bare Ag(111) slab, surface Ag atom (bonded to 9 Ag, and to N of the adsorbate; level with the adsorbate-free surface's top heavy atom; one of 2 alike) beside the adsorbed product of the step N2H4 → NHNH2* + H* (N2H4 dissociates at a bond to H), coverage 0.87 per nm² by PBEsol ΔSCF on r2SCAN+rVV10 geometries (remark: the product may have lower forms) -> core-level Ag 3d5/2 binding energy (from the Fermi level, calibrated to one measured line) 368.07 eV, core-level Ag 3d5/2 binding-energy shift (relative to the substrate's own line) -0.24 eV